DFT results

DFT-HSE06 predicts that a germanium vacancy close to the Ge(001)/GeO2 interface (depth 5.1 Å in Ge (interface 1), site coordinated by 4 Ge) (remark: one site in one model; not converged with the cell's size; this method missed its lab check; includes rebonding) has an unrelaxed charge transition level (0 → -1, initial-state geometry) with respect to the valence band top of Ge of 0.27 eV, an E_rel (q: 0 → -1, after the vertical transition) of 0.12 eV, an unrelaxed charge transition level (-1 → 0, initial-state geometry) with respect to the valence band top of Ge of 0.00 eV, an E_rel (q: -1 → 0, after the vertical transition) of 0.15 eV and a ΔQ (0/-1) of 5.1 amu^½ Å.